ZrWSe2Te2 (P-3m1) was studied in OFR2, where its DOS near E_F (about ±0.2 eV) equals 0.470 states/eV per atom.
Within LDA, Ti2NbAl5 (I4/mmm, No. 139) is found to have a DOS near E_F (about ±0.2 eV) of 0.608 states/eV per atom.
Within GGA-PBEsol, La3Zn4Sn2 (C2/m, No. 12) is found to have a DOS near E_F (about ±0.2 eV) of 0.643 states/eV per atom.
SnZn3 (Pm-3m) (on the lattice of SnNi3) was studied in PBEsol+SOC, where its DOS near E_F (about ±0.2 eV) equals 0.229 states/eV per atom.
ErLa2O4Cl (P4/mmm) was studied in GGA-PBEsol (remark: not the ground state; doubtful: the run may have ended in a false, metastable or unconverged electronic or spin state), where its DOS near E_F (about ±0.2 eV) equals 0.772 states/eV per atom and its spin polarization ratio near the Fermi energy equals -100 %.
Au (P6/mmm, No. 191) was studied in SOGGA, where its DOS near E_F (about ±0.2 eV) equals 0.261 states/eV per atom and its Fermi-surface average of v_F equals 14.65 10⁵ m/s.
PdNiSn (P-62m) was studied in AM05 (remark: doubtful), where its DOS near E_F (about ±0.2 eV) equals 0.381 states/eV per atom.
Within HSE06, MoRu6Co3 (P3m1, No. 156) (+2% (10-10) biaxial strain) is found to have a DOS near E_F (about ±0.2 eV) of 0.547 states/eV per atom, a spin polarization ratio near the Fermi energy of 3.67 % and a largest local spin magnetic moment μ_spin of 2.301 μ_B.
Sc3Cu2Li (P4/mmm, No. 123) was studied in r²SCAN, where its DOS near E_F (about ±0.2 eV) equals 0.778 states/eV per atom.
Within SCAN, MgAl2B6 (P6/mmm) is found to have a DOS near E_F (about ±0.2 eV) of 0.085 states/eV per atom.
B2 CoFe (+3% (110) biaxial strain) was studied in LDA, where its DOS near E_F (about ±0.2 eV) equals 0.917 states/eV per atom, its Fermi-surface average of v_F equals 3.250 10⁵ m/s, its spin polarization ratio near the Fermi energy equals -65.68 %, its largest local spin magnetic moment μ_spin equals 2.640 μ_B, its E_MCA (positive: easy axis, negative: easy plane) equals -0.051 meV/atom and its MAE density (easy axis if positive) equals -0.742 MJ/m³. Experimentally, unstrained Fe0.5Co0.5 (alloy) has a magnetic anisotropy constant of -0.0068 MJ/m³ (293 K, K1). Experimentally, unstrained CoFe (Pm-3m) has an ordered moment of 2.9 μB (for Fe, ordered alloy, neutron diffraction and magnetometer).
Within r²SCAN, PtCo3 (Imm2) is found to have a DOS near E_F (about ±0.2 eV) of 0.791 states/eV per atom, a Fermi-surface average of v_F of 3.754 10⁵ m/s, a spin polarization ratio near the Fermi energy of -62.91 %, a largest local spin magnetic moment μ_spin of 1.999 μ_B and an orbital part of the moment on the most strongly magnetic element of 0.085 μ_B.
Within r²SCAN, Ba4Al (I4/m, No. 87) (at the lattice parameters of Ba4Ga) is found to have a DOS near E_F (about ±0.2 eV) of 0.853 states/eV per atom, a Hill-averaged shear modulus G_H of 6.68 GPa, a Young's modulus (Voigt–Reuss–Hill average) of 16.83 GPa, a C11 of 15.64 GPa, a C12 of 9.79 GPa and a C13 of 6.57 GPa.
Within PBEsol+SOC, TaNiCo2 (P4/mmm, No. 123) is found to have a DOS near E_F (about ±0.2 eV) of 0.651 states/eV per atom, a largest local spin magnetic moment μ_spin of 0.390 μ_B and a maximum absolute local orbital moment of 0.019 μ_B.
Within r²SCAN, dhcp Al (P63/mmc) is found to have a DOS near E_F (about ±0.2 eV) of 0.362 states/eV per atom and a Fermi-surface average of v_F of 13.54 10⁵ m/s.
Within AM05, NiFe3O6 (Cmmm, No. 65) (-1.5% [001] uniaxial strain) is found to have a DOS near E_F (about ±0.2 eV) of 0.813 states/eV per atom, a spin polarization ratio near the Fermi energy of 6.09 % and a largest local spin magnetic moment μ_spin of 3.165 μ_B.
SrYMg4Pt2 (Amm2, No. 38) (uniaxially strained by +2% along [100], zero transverse strain) was studied in r²SCAN+SOC, where its DOS near E_F (about ±0.2 eV) equals 0.529 states/eV per atom.
CsNaMgPb (Ama2, No. 40) was studied in HSE06 (remark: doubtful: the average over energy may be far from the value at the Fermi level itself, and can even change the other way), where its DOS near E_F (about ±0.2 eV) equals 0.202 states/eV per atom.
WC-type ZrTe was studied in r²SCAN, where its DOS near E_F (about ±0.2 eV) equals 0.144 states/eV per atom.
NbCoCu4 (F-43m, No. 216) (at the lattice parameters of NbIrCu4) was studied in r²SCAN+rVV10, where its DOS near E_F (about ±0.2 eV) equals 0.589 states/eV per atom, its spin polarization ratio near the Fermi energy equals 0.56 % and its largest local spin magnetic moment μ_spin equals 1.703 μ_B.
1T-NbS2 (P-3m1) (+2.4% uniaxial strain along [1-100], other dimensions held) was studied in r²SCAN+D3(BJ), where its DOS near E_F (about ±0.2 eV) equals 0.633 states/eV per atom, its Fermi-surface average of v_F equals 4.385 10⁵ m/s, its strain energy equals 5.073 meV/atom and its σ (uniaxial, tension positive) equals 3.678 GPa.
1T-PdSe2 (P-3m1) was studied in rVV10, where its DOS near E_F (about ±0.2 eV) equals 0.435 states/eV per atom and its Fermi-surface average of v_F equals 5.207 10⁵ m/s.
Within WC, Hf4GaGeB2 (P-6m2, No. 187) (at the lattice parameters of Hf4GaGeC2) is found to have a DOS near E_F (about ±0.2 eV) of 0.543 states/eV per atom.
Hf3Pd2Pb3 (P-62m, No. 189) was studied in GGA-PBEsol, where its DOS near E_F (about ±0.2 eV) equals 0.598 states/eV per atom.